First-principles data

LAK with a full core hole on r2SCAN geometries gives an O atom (neighbours Ga at 1.83 Å (which has 4 O), Zn at 2.04 Å (4 O), In at 2.13 Å (5 O), Zn at 2.32 Å (4 O); 2.01 Å from the defect) at an O vacancy (charge +2; the missing O was bonded to 1 In, 1 Ga and 2 Zn; nearest metals Zn at 1.9 Å, In at 2.4 Å, Zn at 2.8 Å, Ga at 2.8 Å and Ga at 3.6 Å) in a-InGaZnO (In:Ga:Zn = 2:1:1) (1 eV broadening, energy scale calibrated to ZnO's measured peak) (remark: not checked against measurements; a learned potential made the glass; includes a lasting rearrangement of the glass) a cross-section at the top of the only O K-edge NEXAFS peak of 1.16 Mb.
r2SCAN with a full core hole predicts that an O atom (of a hydroxyl; neighbours In at 2.13 Å (which has 6 O), In at 2.19 Å (5 O), In at 2.30 Å (6 O); H at 1.000 Å; 1.0 Å from the defect) at interstitial H (charge +1; as a hydroxyl; nearest metals Ga at 2.5 Å, In at 2.6 Å, In at 2.6 Å, In at 2.9 Å and In at 2.9 Å) in amorphous In-Ga oxide (In:Ga = 1:2) (1 eV broadening, energy scale calibrated to ZnO's measured peak) (remark: not checked against measurements; a learned potential made the glass; includes a lasting rearrangement of the glass) has an O K-edge σ_abs at peak 1 of 3 of 0.64 Mb, a σ_peak (O K-edge, 2nd of 3 peaks) of 1.22 Mb and an oxygen K-edge X-ray absorption cross section at peak 3 of 3 of 0.43 Mb.
r2SCAN with half a core hole predicts that an O atom (neighbours Ga at 1.79 Å (which has 4 O), Ga at 1.85 Å (5 O), Zn at 1.98 Å (4 O)) in amorphous InGaZnO4 of low density (5.53 g/cm³) (defect-free, quenched sample 8, 1 eV broadening, energy scale calibrated to ZnO's measured peak) (remark: not checked against measurements; a learned potential made the glass) has an O K-edge σ_abs at peak 1 of 2 of 1.32 Mb and a σ_peak (O K-edge, 2nd of 2 peaks) of 0.57 Mb.
r2SCAN with half a core hole predicts that an O atom (neighbours Zn at 2.01 Å (which has 4 O), Zn at 2.01 Å (4 O), Zn at 2.04 Å (4 O), In at 2.21 Å (6 O)) in a-In-Zn-O (cation ratio In:Zn = 1:2) (defect-free, quenched sample 7, 1 eV broadening, energy scale calibrated to ZnO's measured peak) (remark: not checked against measurements; a learned potential made the glass) has a cross-section at the top of the only O K-edge NEXAFS peak of 1.31 Mb.
LAK with a full core hole on r2SCAN geometries predicts that an O atom (neighbours Ga at 1.84 Å (which has 4 O), Zn at 2.11 Å (5 O), In at 2.18 Å (6 O), In at 2.20 Å (6 O)) in a-InGaZnO (In:Ga:Zn = 3:2:1) (defect-free, quenched sample 5, 1 eV broadening, energy scale calibrated to ZnO's measured peak) (remark: not checked against measurements; a learned potential made the glass) has an O K-edge σ_abs at peak 1 of 2 of 1.09 Mb and a σ_peak (O K-edge, 2nd of 2 peaks) of 0.56 Mb.
LAK with a full core hole on r2SCAN geometries predicts that an O atom (neighbours Ga at 1.87 Å (which has 5 O), In at 2.09 Å (5 O), In at 2.12 Å (5 O); 2.28 Å from the defect) at an O vacancy (charge +2; the missing O was bonded to 2 In and 2 Ga; nearest metals Ga at 2.0 Å, Ga at 2.1 Å, In at 2.4 Å, In at 2.5 Å and Ga at 3.2 Å) in a-In-Ga-O (cation ratio In:Ga = 1:1) (1 eV broadening, energy scale calibrated to ZnO's measured peak) (remark: not checked against measurements; a learned potential made the glass) has an O K-edge σ_abs at peak 1 of 2 of 1.17 Mb and a σ_peak (O K-edge, 2nd of 2 peaks) of 0.65 Mb.
r2SCAN with a full core hole gives an O atom (neighbours Ga at 1.83 Å (which has 4 O), Ga at 1.84 Å (5 O), Zn at 2.02 Å (4 O)) in a-Ga-Zn-O (cation ratio Ga:Zn = 2:1) (defect-free, quenched sample 4, 1 eV broadening, energy scale calibrated to ZnO's measured peak) (remark: not checked against measurements; a learned potential made the glass) an O K-edge σ_abs at peak 1 of 2 of 1.17 Mb and a σ_peak (O K-edge, 2nd of 2 peaks) of 1.10 Mb.
r2SCAN with half a core hole gives an O atom (neighbours Ga at 1.83 Å (which has 4 O), Ga at 1.83 Å (4 O), Zn at 1.95 Å (4 O)) in amorphous Ga-Zn oxide (Ga:Zn = 1:1) (defect-free, quenched sample 5, 1 eV broadening, energy scale calibrated to ZnO's measured peak) (remark: not checked against measurements; a learned potential made the glass) an O K-edge σ_abs at peak 1 of 2 of 1.68 Mb and a σ_peak (O K-edge, 2nd of 2 peaks) of 0.46 Mb.
r2SCAN with half a core hole predicts that an O atom (neighbours Ga at 1.83 Å (which has 4 O), Ga at 1.89 Å (5 O), Ga at 1.93 Å (3 O); 3.0 Å from the defect) at an O vacancy (charge 0; the missing O was bonded to 3 Ga; nearest metals Ga at 1.5 Å, Ga at 1.6 Å, Ga at 2.3 Å, Ga at 3.4 Å and Ga at 3.4 Å) in a-Ga-Zn-O (cation ratio Ga:Zn = 5:1) (1 eV broadening, energy scale calibrated to ZnO's measured peak) (remark: not checked against measurements; a learned potential made the glass) has an O K-edge σ_abs at peak 1 of 4 of 1.15 Mb, a σ_peak (O K-edge, 2nd of 4 peaks) of 1.03 Mb, an oxygen K-edge X-ray absorption cross section at peak 3 of 4 of 0.97 Mb and an O K-edge absorption cross section at the 4th of 4 peaks of 0.52 Mb.
r2SCAN with a full core hole predicts that an O atom (of a hydroxyl; neighbours Ga at 2.05 Å (which has 6 O), In at 2.26 Å (5 O), In at 2.34 Å (6 O); H at 0.991 Å; 0.99 Å from the defect) at interstitial H (charge +1; as a hydroxyl; nearest metals Ga at 2.7 Å, In at 2.7 Å, In at 2.8 Å, In at 2.9 Å and In at 3.0 Å) in a-InGaZnO (In:Ga:Zn = 4:1:1) (1 eV broadening, energy scale calibrated to ZnO's measured peak) (remark: not checked against measurements; a learned potential made the glass; includes a lasting rearrangement of the glass) has an O K-edge σ_abs at peak 1 of 4 of 0.92 Mb, a σ_peak (O K-edge, 2nd of 4 peaks) of 1.11 Mb, an oxygen K-edge X-ray absorption cross section at peak 3 of 4 of 0.95 Mb and an O K-edge absorption cross section at the 4th of 4 peaks of 0.83 Mb.
r2SCAN with half a core hole gives an O atom (neighbours Zn at 1.89 Å (which has 4 O), In at 2.12 Å (5 O), Zn at 2.13 Å (5 O), In at 2.32 Å (6 O)) in a-In-Zn-O (cation ratio In:Zn = 2:1) (defect-free, quenched sample 7, 1 eV broadening, energy scale calibrated to ZnO's measured peak) (remark: not checked against measurements; a learned potential made the glass) an O K-edge σ_abs at peak 1 of 3 of 1.12 Mb, a σ_peak (O K-edge, 2nd of 3 peaks) of 1.11 Mb and an oxygen K-edge X-ray absorption cross section at peak 3 of 3 of 0.45 Mb.